Computed values

With r2SCAN+rVV10, we obtain for an F atom (bonded to Hf, and to Zr of the surface; one of 2 alike) of intact adsorbed HfF4 on hydroxyl-covered monoclinic ZrO2(-111) with a bridging OH density of 4.5 × 10¹⁴ cm⁻² (coverage 0.75 per nm²) (remark: a bond of the surface opens) a bond length d(F-Hf) of 2.00 Å, an interatomic distance of the F-Zr bond (adsorbate to substrate) of 2.27 Å and a height relative to the topmost heavy atom of the surface before adsorption of 0.7 Å.